crystal & functional & remark & result \\
\hline
amorphous (ZrO2)0.82(La2O3)0.093(HfO2)0.087 & r2SCAN with HSE06's shift & a learned potential made the glass & theoretical Tauc optical gap 5.164 eV; refractive index at a wavelength of 633 nm 2.162 \\
amorphous (Al2O3)0.66(Ta2O5)0.226(TiO2)0.113 & r2SCAN with HSE06's shift & a learned potential made the glass & theoretical Tauc optical gap 4.710 eV; refractive index at a wavelength of 633 nm 1.851 \\
amorphous (Al2O3)0.62(Nb2O5)0.38 & r2SCAN with HSE06's shift & a learned potential made the glass & theoretical Tauc optical gap 4.262 eV; refractive index at a wavelength of 633 nm 1.927 \\
amorphous Ge43As9Te25Se23 & r2SCAN with HSE06's shift & a learned potential made the glass; this method failed a lab check: Tauc gap, between like materials & theoretical Tauc optical gap 0.544 eV \\
amorphous Ge13Te8Se53S26 (at.%) & r2SCAN with HSE06's shift & a learned potential made the glass; this method failed a lab check: Tauc gap, between like materials & theoretical Tauc optical gap 1.528 eV \\
amorphous (Ta2O5)0.418(BaO)0.326(SiO2)0.255 & r2SCAN with HSE06's shift & a learned potential made the glass & theoretical Tauc optical gap 4.956 eV; refractive index at a wavelength of 633 nm 1.926 \\
amorphous (Al2O3)0.45(SiO2)0.45(B2O3)0.101 & r2SCAN with HSE06's shift & a learned potential made the glass & theoretical Tauc optical gap 6.241 eV; refractive index at a wavelength of 633 nm 1.581 \\
amorphous Al0.67Y0.33O0.947N0.368 & r2SCAN with HSE06's shift & a learned potential made the glass & theoretical Tauc optical gap 4.225 eV; refractive index at a wavelength of 633 nm 1.935 \\
amorphous (HfO2)0.75(Al2O3)0.25 & r2SCAN with HSE06's shift & a learned potential made the glass & theoretical Tauc optical gap 5.596 eV; refractive index at a wavelength of 633 nm 1.982 \\
amorphous Sb60Te40 (at.%) & r2SCAN with HSE06's shift & a learned potential made the glass; this method failed a lab check: Tauc gap, between like materials & theoretical Tauc optical gap 0.448 eV \\
amorphous Si0.69Al0.31O1.165N0.453 & r2SCAN with HSE06's shift & a learned potential made the glass & theoretical Tauc optical gap 5.371 eV; refractive index at a wavelength of 633 nm 1.685 \\
amorphous (HfO2)0.65(SiO2)0.19(BaO)0.16 & r2SCAN with HSE06's shift & a learned potential made the glass & theoretical Tauc optical gap 5.791 eV; refractive index at a wavelength of 633 nm 1.904 \\
amorphous Sn14Ge17Se69 (at.%) & r2SCAN with HSE06's shift & a learned potential made the glass; this method failed a lab check: Tauc gap, between like materials & theoretical Tauc optical gap 1.346 eV \\
amorphous (SiO2)0.824(P2O5)0.176 & r2SCAN with HSE06's shift & a learned potential made the glass & theoretical Tauc optical gap 7.806 eV; refractive index at a wavelength of 633 nm 1.502 \\
amorphous Hf0.62Si0.38O1.286N0.476 & r2SCAN with HSE06's shift & a learned potential made the glass & theoretical Tauc optical gap 4.190 eV; refractive index at a wavelength of 633 nm 2.059 \\
amorphous Sn14Ge28Se58 (at.%) & r2SCAN with HSE06's shift & a learned potential made the glass; this method failed a lab check: Tauc gap, between like materials & theoretical Tauc optical gap 1.279 eV \\
amorphous Si64Al36 oxynitride with 8% N & r2SCAN with HSE06's shift & a learned potential made the glass & theoretical Tauc optical gap 6.248 eV; refractive index at a wavelength of 633 nm 1.594 \\
amorphous (La2O3)0.397(Ga2O3)0.074(TiO2)0.074(TeO2)0.456 & r2SCAN with HSE06's shift & a learned potential made the glass & theoretical Tauc optical gap 3.746 eV; refractive index at a wavelength of 633 nm 2.060 \\
amorphous Al0.65Si0.35O1.218N0.305 & r2SCAN with HSE06's shift & a learned potential made the glass & theoretical Tauc optical gap 5.592 eV; refractive index at a wavelength of 633 nm 1.723 \\
amorphous (La2O3)0.444(Al2O3)0.265(ZrO2)0.291 & r2SCAN with HSE06's shift & a learned potential made the glass & theoretical Tauc optical gap 5.484 eV; refractive index at a wavelength of 633 nm 1.971 \\
amorphous Ta39Ti33Zr28 oxide & r2SCAN with HSE06's shift & a learned potential made the glass & theoretical Tauc optical gap 4.291 eV; refractive index at a wavelength of 633 nm 2.238 \\
amorphous Hf0.79Y0.21O0.832N0.709 & r2SCAN with HSE06's shift & a learned potential made the glass & theoretical Tauc optical gap 3.126 eV; refractive index at a wavelength of 633 nm 2.418 \\
amorphous (SiO2)0.5(TiO2)0.5 & r2SCAN with HSE06's shift & a learned potential made the glass & theoretical Tauc optical gap 4.524 eV; refractive index at a wavelength of 633 nm 1.835 \\
amorphous (SnO2)0.52(ZnO)0.35(WO3)0.13 & r2SCAN with HSE06's shift & a learned potential made the glass & theoretical Tauc optical gap 3.171 eV; refractive index at a wavelength of 633 nm 2.082 \\
amorphous (GeO2)0.54(SiO2)0.26(TiO2)0.2 & r2SCAN with HSE06's shift & a learned potential made the glass & theoretical Tauc optical gap 4.918 eV; refractive index at a wavelength of 633 nm 1.681 \\
amorphous Si0.79B0.11Al0.1O1.45N0.297 & r2SCAN with HSE06's shift & a learned potential made the glass & theoretical Tauc optical gap 5.623 eV; refractive index at a wavelength of 633 nm 1.554 \\
amorphous Hf52Mg48 oxide & r2SCAN with HSE06's shift & a learned potential made the glass & theoretical Tauc optical gap 5.510 eV; refractive index at a wavelength of 633 nm 1.939 \\
amorphous In18Sb24Se58 (at.%) & r2SCAN with HSE06's shift & a learned potential made the glass; this method failed a lab check: Tauc gap, between like materials & theoretical Tauc optical gap 1.402 eV \\
amorphous Ge72Si15Bi13 oxide & r2SCAN with HSE06's shift & a learned potential made the glass & theoretical Tauc optical gap 4.842 eV; refractive index at a wavelength of 633 nm 1.651 \\
amorphous Ti70Nb30 oxide & r2SCAN with HSE06's shift & a learned potential made the glass & theoretical Tauc optical gap 4.133 eV; refractive index at a wavelength of 633 nm 2.312 \\
amorphous As20Sb22Se26S32 (at.%) & r2SCAN with HSE06's shift & a learned potential made the glass; this method failed a lab check: Tauc gap, between like materials & theoretical Tauc optical gap 1.598 eV \\
amorphous Si84Zr16 oxynitride with 79% N & r2SCAN with HSE06's shift & a learned potential made the glass & theoretical Tauc optical gap 3.472 eV; refractive index at a wavelength of 633 nm 2.082 \\